Calculated properties

compound, symmetry, system, method, remark, result
CH3CHCH2* → CH2CHCH2* + H* on Si-terminated PtSi(011) (b < a < c) with 12.7 Pt nm⁻² preadsorbed, -, slab area 1.58 × 10⁻¹⁴ cm² per cell, harmonic transition-state theory on r2SCAN+rVV10//rev-vdW-DF2, the same calculation in rev-vdW-DF2 missed its lab check on clean surfaces' barriers; the layer has a lower arrangement that the search missed; the surface itself rearranges; counts from the reactant's rearranged layer; the layer is metastable, log10 of the reaction probability per collision from the gas (300 °C) 0.0
InGaZnO4 in the amorphous phase, -, H on metal at an O vacancy holding one H (charge -1; with two electrons trapped on metals), HSE06 on r2SCAN geometries, "such values missed their lab check, which had only other elements; a learned potential made the glass; most sites may ionize in a larger cell; some sites aren't minima in HSE06; some sites include a lasting rearrangement of the glass; most sites are probably less stable than at charge +1", size of the quadrupole coupling C_Q of ²H (mean over the 9 sites where it's bonded to 2 In) 0.064 MHz; size of the quadrupole coupling C_Q of ²H (mean over the 7 sites where it's bonded to 1 In and 1 Ga) 0.075 MHz; size of the quadrupole coupling C_Q of ²H (mean over the 13 sites where it's bonded to 1 In and 1 Zn) 0.059 MHz; size of the quadrupole coupling C_Q of ²H (mean over the 7 sites where it's bonded to 2 Zn) 0.070 MHz
clean GaAs(001)-β2(2×4), -, "neutral Se atom on As's site, 2.55 nm² cell", r2SCAN+rVV10, "the reference has a trapped carrier, so it depends on that one's depth", mean length of the Se atom's bonds to the host (in the top atomic layer) 2.52 Å; mean length of the Se atom's bonds to the host (in the fifth atomic layer) 2.53 Å; mean length of the Se atom's bonds to the host (in the seventh atomic layer) 2.55 Å
splitting of the silicon model compound SiH2(SiH3)-SiH3 at the Si-Si bond by the F⁻ anion in water, -, "2 additional explicit H₂O, etchant at 1 mol L⁻¹, associative reaction path", PBE0-D3(BJ)/SMD//B3LYP-D4, "this method missed its lab check; no saddle was found, so a constrained structure stands in for it", "Gibbs energy of the second transition state relative to the separated reactants (Si-Si breaks, 25 °C) 94.9 kJ/mol"
a-GaZnO (Ga:Zn = 2:1), -, "Ga atom (neighbours O at 1.81, 1.82, 1.86 and 1.88 Å; nearest metal Ga at 2.76 Å; 7.75 Å from the defect) at an O vacancy holding one H (charge 0; as H on metal; the missing O was bonded to 2 Ga and 1 Zn; nearest metals Ga at 1.8 Å, Ga at 1.8 Å, Zn at 2.2 Å, Ga at 3.0 Å and Zn at 3.1 Å)", LAK on r2SCAN geometries, a learned potential made the glass; this form is never the stable one in HSE06, net s spin on the atom (in its PAW sphere) 0.002 electrons; net p spin on the atom (in its PAW sphere) 0.001 electrons; net d spin on the atom (in its PAW sphere) 0.001 electrons
the gas-phase reaction V(NCO)4 → V(NCO)3 + NCO, -, -, a collision-limit estimate on CCSD(T)//PBE0-D3(BJ), not checked against measurements; the program warned about an electronic state, log10 of an upper bound on the high-pressure rate constant in s⁻¹ (200 °C) -18.0; log10 of an upper bound on the high-pressure rate constant in s⁻¹ (300 °C) -11.7; log10 of an upper bound on the high-pressure rate constant in s⁻¹ (400 °C) -7.2
substitutional OH at the Te site in a freestanding GaTe monolayer, -, -, rev-vdW-DF2, "a lower bound, as the guest's own compounds aren't counted; not checked against measurements", "formation energy when neutral (Ga-rich, with O from O2 gas and H from H2 gas) -1.63 eV; formation energy when neutral (Te-rich, with O from O2 gas and H from H2 gas) -1.05 eV"
gaseous AsH2(NHtBu), -, name: (tert-butylamino)arsine, binary-encounter-Bethe (BEB) theory on G0W0 levels//ωB97X-D3(BJ), not checked against measurements, total electron-impact ionization cross section at 10 eV 0.195 Å²; total electron-impact ionization cross section at 12 eV 0.903 Å²; total electron-impact ionization cross section at 15 eV 2.98 Å²; total electron-impact ionization cross section at 20 eV 7.41 Å²; total electron-impact ionization cross section at 30 eV 13.7 Å²; total electron-impact ionization cross section at 50 eV 18.4 Å²
reaction Ru(tmm)(CO)3* → Ru(tmm)(CO)2* + CO* on Ru(10-15) precovered with 11.8 H per nm², -, "1.69 nm² cell, tmm: trimethylenemethane", rev-vdW-DF2, this method missed its lab check on clean surfaces' barriers; a ligand is bound by another atom than usual, activation barrier from the adsorbed reactant 0.03 eV
excess oxygen atom in a-Ta50Si20N30, -, "most favorable site in a single supercell, 2.06, 2.16, 2.16 and 2.17 Å from nearby Ta atoms, zero-point energy not included", PBEsol on rescaled r2SCAN geometries, "not checked against measurements; a most stable site has a host atom moved to another place, and a lower one may have been missed; a learned potential made the glass", "solution energy at the most stable site (per atom, from triplet O2 gas) -4.00 eV"
Mo (molybdenum), Im-3m, "pair of substitutional copper (replacing molybdenum) and interstitial hydrogen atoms, supercell of 108 sites, pair distance 1.68 Å, 2 shared host neighbours, H with 3 neighbouring Mo", r²SCAN, not checked against measurements, binding energy (positive if they attract) 0.405 eV
the gas-phase abstraction Rh(EtCp)(CO)2 + Cl → Rh(cyclo[C(CHCH3)CHCHCHCH])(CO)2 + HCl, -, -, ωB97X-D3(BJ), -, Hirshfeld charge on the Rh in the first product 0.21 e; Cl-H distance (new bond in the second product) 1.28 Å; Cl-H Mayer bond order (new bond in the second product) 0.99; Hirshfeld charge on the Cl in the second product -0.13 e